Simulation summary

Crystal & Space group & Case & Method & Result \\
\hline
Ca$_{2}$CuF$_{6}$ & #136 & - & r2SCAN & N$_{V}$ (300 K) 3.2e+21 cm⁻³; energy separation to the next valence band of the same spin 0.00 eV; energy offset to the valence-band maximum of the other spin channel 0.72 eV \\
NaCu$_{2}$CmF$_{8}$ & #97 & - & r²SCAN shifted to the HSE06 gap & n$_{∞}$ 1.55; ε$_{∞}$ 2.40; n at 589 nm 1.56; long-wavelength Δn 0.038; birefringence Δn at 589 nm 0.044; reciprocal dispersive power 49 \\
elpasolite Cs$_{2}$KYF$_{6}$ & - & - & r2SCAN & B/G 2.04; longitudinal sound velocity 3.76 km/s; shear sound velocity 2.05 km/s; average speed of sound 2.29 km/s; θ$_{Debye}$ 247 K; κ$_{L}$,min 0.57 W/mK \\
Na$_{2}$EuMgSb$_{2}$ & #26 & 151Eu Mössbauer parameters & r²SCAN+rVV10 & Eu isomer shift δ (vs. EuF$_{3}$) -10.9 mm/s; e²qQ for Eu 7.70 mm/s; Eu-site V$_{zz}$ 6.12 ×10²¹ V/m²; Eu-site field-gradient asymmetry parameter 0.43 \\
Sc$_{3}$Zr$_{4}$Ti & #25 & - & r2SCAN & formation energy from the elements 0.06 eV atom⁻¹ \\
Ti(N$_{3}$)Cl$_{3}$ & #2 & - & r²SCAN with spin–orbit coupling & hole-band spin splitting 0.00 meV; valence-band spin-splitting coefficient α 0.00 eV Å; conduction-band spin splitting 0.00 meV; conduction-band spin-splitting constant α 0.00 eV Å \\
LaNiRuSi$_{2}$ & #119 & - & r2SCAN & reflectivity for light of wavelength 450 nm 42 %; reflectivity for light of wavelength 550 nm 45 %; reflectivity for light of wavelength 633 nm 45 %; reflectivity for light of wavelength 650 nm 45 % \\
Cs2EuSnCl6 & Fm-3m & - & r²SCAN+rVV10 & width of the fully spin-polarized energy window below the VBM 2.63 eV; spin splitting between the conduction band edges 0.20 eV \\
LaInIrO$_{6}$ & #163 & - & r2SCAN & energy separation to the next valence band of the same spin 0.00 eV \\
BaLaAg$_{10}$ & #47 & - & r2SCAN & reflectivity for light of wavelength 450 nm 57 %; reflectivity for light of wavelength 550 nm 68 %; reflectivity for light of wavelength 633 nm 71 %; reflectivity for light of wavelength 650 nm 71 % \\
YAu$_{4}$Ge$_{2}$ & #65 & - & r2SCAN & free-carrier plasma frequency 5.75 eV; RMS Fermi velocity 9.64 ×10⁵ m/s; interconnect figure of merit ρλ 14.7 ×10⁻¹⁶ Ω m²; lowest Drude plasma frequency 5.57 eV; maximum plasma energy ħω_p 5.98 eV; ρ × λ (best axis) 13.5 ×10⁻¹⁶ Ω m² \\
Ti$_{2}$NbAu & #123 & - & r2SCAN & PDOS(E$_{F}$) of titanium 3d orbitals per eV per atom of Ti 1.18; PDOS(E$_{F}$) of niobium 4d orbitals per eV per atom of Nb 0.80; PDOS(E$_{F}$) of gold 5d orbitals per eV per atom of Au 0.16 \\